DFT results

rev-vdW-DF2//r²SCAN+rVV10 gives the etch reaction CuCl(s) + H2O(g) → Cu(OH)(g) + HCl(g) of bulk crystalline CuCl (space group F-43m) (remark: only r2SCAN+rVV10 has a lab check's verdict) a ΔE_overall per atom removed of 3.36 eV.
HSE06-D3(BJ)//r²SCAN+rVV10 gives the reaction Ga* + 3 F* + 3 CH3SH(g) → Ga vacancy + Ga(SCH3)3(g) + 3 HF(g) at a top Ga atom (originally bonded to 5 F) on fivefold-coordinated site on GaF3(01-12) (in-plane supercell area: 2.01 nm2) (remark: r2SCAN+rVV10 missed its lab check on which materials etch) a ΔE_overall per atom removed of 3.53 eV.
ωB97M-V//r²SCAN+rVV10 gives the reaction Zr* + 4 F* + 3 SiBr4(g) → Zr vacancy + ZrFBr3(g) + 3 SiFBr3(g) at a top Zr atom (originally bonded to 6 F) on amorphous ZrF4 (in-plane supercell area: 1.39 nm2) (remark: r2SCAN+rVV10 missed its lab check on which materials etch; one site of one small amorphous model) a ΔE_overall per atom removed of 2.01 eV.
r²SCAN+rVV10 gives the reaction Al* + 3 F* + 2 iPrOH(g) → Al vacancy + AlF(OiPr)2(g) + 2 HF(g) at a top Al atom (originally bonded to 5 F) on α-AlF3(01-12), 5c site (in-plane supercell area: 1.92 nm2) (remark: this method missed its lab check on which materials etch) a ΔE_overall per atom removed of 6.65 eV.
HSE06-D3(BJ)//r²SCAN+rVV10 predicts that the reaction Pb* + 2 F* + 2 HNMe2(g) → Pb vacancy + Pb(NMe2)2(g) + 2 HF(g) at a top Pb atom (originally bonded to 7 F) on β-PbF2 (111) surface (in-plane supercell area: 1.35 nm2) (remark: r2SCAN+rVV10 missed its lab check on which materials etch; may include a rearrangement of the surface; the vacancy's form may be peculiar to r2SCAN+rVV10) has a ΔE_overall per atom removed of 4.83 eV.
ωB97M-V//r²SCAN+rVV10 predicts that the reaction Hf* + 4 F* + 4 C2H6(g) → Hf vacancy + Hf(C2H5)4(g) + 4 HF(g) at a top Hf atom (originally bonded to 6 F) on amorphous HfF4 (in-plane supercell area: 1.39 nm2) (remark: r2SCAN+rVV10 missed its lab check on which materials etch; one site of one small amorphous model) has a ΔE_overall per atom removed of 13.00 eV.
rev-vdW-DF2//r²SCAN+rVV10 gives the reaction Sn* + 4 F* + N2H4(g) → Sn vacancy + SnF4(N2H4)(g) at a top Sn atom (originally bonded to 5 O and 1 F) on fluorinated (110)-oriented rutile SnO2 with a surface fluorine concentration of 9.3 atoms nm⁻² (in-plane supercell area: 1.29 nm2) (remark: not checked against measurements; sensitive to the slab's thickness) a ΔE_overall per atom removed of 3.40 eV.
r²SCAN+rVV10 predicts that the reaction Hf* + 4 F* + CF3COOH(g) → Hf vacancy + HfF3(CF3COO)(g) + HF(g) at a top Hf atom (originally bonded to 6 F; already out on the surface, 6.3 Å from its lattice site) on fluorinated m-HfO2(-111) with 18.3 F/nm² (rebuilt surface geometry, in-plane cell area 1.31 nm²) (remark: this method missed its lab check on which materials etch; the surface has many rebuilt forms, and lower ones may exist; the surface is metastable, as it has a lower form) has a ΔE_overall per atom removed of 2.83 eV.